Computed values

## silicon carbide (space group #186), substitutional Ni on the Si site at the Si-core vacancy-type Frank partial, polytype 4H, Burgers vector b = 1/4[0001], line sense ⟨11-20⟩, fault lying in (0001), best core structure located, defects 12.3 Å apart along the core
HSE06 on r2SCAN geometries results
remark: the same calculation in r2SCAN missed its lab check in Si; the clean core has a lower form, which was corrected for
segregation energy to the dislocation with EF at VBM + 0.59 eV, sign chosen so that positive means attraction: 3.00 eV
segregation energy to the dislocation with EF at VBM + 2.27 eV, sign chosen so that positive means attraction: 2.35 eV

## silicon (space group #227), ruthenium on the silicon site at the undissociated 60° dislocation, Burgers vector 1/2⟨110⟩, line along ⟨110⟩, glide plane (111), core structure: glide set, with a 5/7 ring and its core atoms paired along the line, one defect per 15.4 Å of line
HSE06 on r2SCAN geometries results
remark: the same calculation in r2SCAN missed its lab check
defect–dislocation binding energy for q = 0, positive for attraction: 0.85 eV